With r2SCAN+rVV10, we obtain for a gain peak (mostly the O-H stretch of hydrogen-bonded OH bonded to Si; the higher in wavenumber of 2 such) in the infrared difference spectrum (after less before, reacting groups only, field normal to the surface, 20 cm-1 line width) of the step Hf-O-H* + ZnEt2 → Hf-O-ZnEt* + C2H6 (earlier: HfCl4 binds at O-H and loses Cl as HCl, then H2O replaces the grafted group's Cl with OH, releasing HCl (three times)) on α-cristobalite SiO2(101) with 4.9 single silanols per nm² (1.6 nm² cell) (remark: not checked against measurements; the product may have lower forms) an IR intensity increase ΔI per cell, as one line of the same peak height of 140 km/mol.